[PBEsol] Nb₂O₅ (niobium(V) oxide) in Pmmn: lattice constant a = 3.817 Å, lattice constant b = 12.89 Å, lattice constant c = 3.944 Å, density = 4.547 g/cm³, mean distance to the nearest neighbour = 1.862 Å, shortest distance between two atoms = 1.791 Å; vs measured: Nb2O5 (phase not stated): density = 4.47 g/cm³
[LDA] Si₂TiZr in P2₁/m (remark: doubtful: it includes the strain energy of another functional's geometry): formation energy = -0.9 eV per atom
[PBEsol] Ba₃CdGe₄Si in Cm: formation energy = -0.5 eV per atom
[PET-OMat-S (machine-learned potential)] Hf₂N₅Ti₂Zr in I4/mmm: formation energy = -1.8 eV per atom
[PBE] GeO₄Sn in Cmmm: volume = 11 Å³ per atom
[SCAN] Hf₂O₈SiSn in Pm (remark: doubtful: it includes the strain energy of another functional's geometry): energy of mixing from HfSnO4 and HfSiO4 in the Pmn21 structure = 21.55 meV/atom
[LDA] NbMoS2Se2 in P3m1, I substituting for S (next to 3 Mo), under -0.8% of biaxial strain in the (0001) plane, 1 in 8 (remark: doubtful: it includes the strain energy of another functional's geometry): substitution energy = 0.7 eV
[revTPSS] wurtzite indium(III) antimonide, (112̄0)-oriented surface, slab thickness = 4.6 Å (remark: doubtful: it includes the strain energy of another functional's geometry): surface energy = 0.3 J/m²
[PET-MAD-S 1.6 (machine-learned potential)] AuAg9InBi in Amm2: volume = 19 Å³ per atom
[PBE] Fe₂PdPt in I4/mmm (remark: doubtful: it includes the strain energy of another functional's geometry): formation energy = -0.2 eV per atom
[HSE06@PBE] HfO₂ (hafnia) in Pca2₁, (100)-oriented surface, slab thickness = 7.9 Å: theoretical smallest direct gap = 5.873 eV; vs measured: bulk HfO2 (phase not stated): smallest direct gap = 5.9 eV
[PBEsol] AlInO₃ in R3c, W_In center, 1 of 8 replaced: lattice constant a = 5.148 Å, lattice constant c = 13.33 Å, mean distance from the doped site to its 6 nearest neighbours = 2.101 Å, change in volume per atom = 0.229 %
[PBE] Al₃As₄Ga in P4̄3m: formation energy = -0.5 eV per atom
[PBE] F₄MgNi in Cmmm, Vac_Mg⁰ center, 24-atom supercell: mean outward shift of the defect site's first shell of neighbours = 0.167 Å, largest shift of a host atom = 0.208 Å
[PBE] NbPdSi in Pnma, (001)-oriented surface, slab thickness = 15.0 Å: surface energy = 2.2 J/m²
[r2SCAN] Sn2S3Se in Imm2, N substituting for S (site 3 of 3), 1 in 12: substitution energy = 2.7 eV
[PBEsol] chalcopyrite CuGaSe2 in I-42d, (110) surface, 5.9 Å film: theoretical smallest direct gap = 0.878 eV; vs measured: bulk CuGaSe2 (chalcopyrite, I-42d): band gap = 1.7 eV (298 K)
[PBEsol] Sr3HfTa2O9 in Cmmm: volume = 13 Å³ per atom
[r2SCAN+D3(BJ)] AsGeSe, Vac_As⁰ center in a sheet, 24-atom supercell (remark: doubtful): work function = 4.7 eV
[r2SCAN] C₂N₂Nb₃Ta₅ in Pm: density = 12.48 g/cm³, mean distance to the nearest neighbour = 2.173 Å, lattice constant a = 4.908 Å, lattice constant b = 3.107 Å, lattice constant c = 10.78 Å, β of the conventional cell = 90.11 °
[revPBE] TaN (tantalum mononitride), (101̄0)-oriented slab, roughly 7 Å in thickness, outermost Ta sites occupied by Nb: theoretical band gap = 0.0 eV
[PBEsol] FeAl, (110) film, about 8 Å thick, with Sn for the outermost Al: magnetic moment = 1.1 μB per atom
[PBEsol] Zn5S3Te2 in C2, (100) surface, 17.8 Å film: electron affinity = 4.3 eV
[r2SCAN] K₂MoO₄ (dipotassium molybdate) in Fd3̄m, Oᵢ⁰ center, 28-atom simulation cell, with respect to the elemental phases: formation energy = 1.1 eV
[LDA] FeGa₃ (iron trigallide) in P4₂/mnm, Mn_Fe center, 12.5% Mn substitution: net spin moment of the cell = 1 μB, largest spin moment on one atom = 0.980 μB
[rev-vdW-DF2] HfO₈Zr₃ in P4̄m2, Vac_Hf⁰ center, 48-atom supercell: theoretical widest gap near the Fermi level = 3.434 eV, theoretical gap between filled and empty levels = 0.167 eV
[PBEsol] GeO₄Si in Cmmm, (100)-oriented surface, slab thickness = 12.1 Å: ionization energy = 8.0 eV
[PBEsol] FeAlF5 in Immm, (100) surface, 5.4 Å film: largest spin moment on one atom = 3.352 μB
[PW91] Al₃Li in I4/mmm, (100)-oriented surface, slab thickness = 6.1 Å: work function = 4.1 eV
[r2SCAN] dhcp aluminum in P6₃/mmc, (0001)-oriented surface, slab thickness = 16.5 Å (remark: doubtful: it includes the strain energy of another functional's geometry): surface energy = 0.9 J/m²; vs measured: Al (Fm-3m): mean surface energy = 0.98 J/m² (solid-vapor surface)
[PBE+D3(BJ)] wurtzite aluminium phosphide, (101̄0)-oriented surface, slab thickness = 16.7 Å: ionization energy = 5.7 eV
[PBEsol] Li₂NbO₆Sb in R3̄, (112̄0)-oriented surface, slab thickness = 7.7 Å: theoretical smallest direct gap = 2.116 eV